First-principles data

Formula & Symmetry & System & Method & Result \\
\hline
Ta2PtPd & Cmmm & +1.5% biaxial strain in the (001) plane & WC & electronic DOS in a window of about ±0.2 eV centered on the Fermi energy 0.644 states/eV per atom; mean magnitude of the group velocity on the Fermi surface 5.386 10⁵ m/s \\
Hf2TaCN & R3m & - & optB86b-vdW & electronic DOS in a window of about ±0.2 eV centered on the Fermi energy 0.224 states/eV per atom \\
BaZnGe & P$\bar{6}$m2, #187 & - & SCAN & electronic DOS in a window of about ±0.2 eV centered on the Fermi energy 0.451 states/eV per atom; mean magnitude of the group velocity on the Fermi surface 2.278 10⁵ m/s \\
RuRh$_3$ & P4/mmm, #123 & - & DFT-LDA & electronic DOS in a window of about ±0.2 eV centered on the Fermi energy 1.221 states/eV per atom; mean magnitude of the group velocity on the Fermi surface 4.841 10⁵ m/s \\
CaAg$_4$Sb$_2$ & R$\bar{3}$m, #166 & - & GGA-PBEsol & electronic DOS in a window of about ±0.2 eV centered on the Fermi energy 0.173 states/eV per atom; G$_H$ 16.66 GPa; Young's modulus (Voigt–Reuss–Hill average) 46.05 GPa; stiffness matrix element C11 130.7 GPa; stiffness matrix element C12 61.47 GPa; stiffness matrix element C13 36.55 GPa \\
Ti$_2$CuAl & Amm2, #38 & constrained to the Sc$_2$CuAl lattice & vdW-DF3-opt2 & electronic DOS in a window of about ±0.2 eV centered on the Fermi energy 1.441 states/eV per atom; mean magnitude of the group velocity on the Fermi surface 1.843 10⁵ m/s \\
ordered GeS$_{0.5}$Te$_{1.5}$ & Cm, #8 & - & PBEsol+D3 & electronic DOS in a window of about ±0.2 eV centered on the Fermi energy 0.169 states/eV per atom \\
LuSc$_2$InN & P4/mmm, #123 & - & WC & electronic DOS in a window of about ±0.2 eV centered on the Fermi energy 0.442 states/eV per atom \\